Calculated properties

According to MACE-MPA-0 (machine-learned potential), Ni8GeSi7 in Pm, No. 6 (remark: without LO-TO splitting) has a highest Γ-point phonon frequency of 363 cm-1.

At the PBE level, GaInPAs in Pmm2, No. 25 (+0.75% biaxial strain in the (001) plane) (remark: without LO-TO splitting) shows a highest Γ-point phonon frequency of 303 cm-1.

According to MACE-MPA-0 (machine-learned potential), InNdCa2 in Fm-3m, No. 225 has a volume of 31.2 Å³ per atom.

At the PET-MAD-S 1.6 (machine-learned potential) level, LiSbTa2N4 in I-4m2, No. 119 shows a bulk modulus of 207 GPa.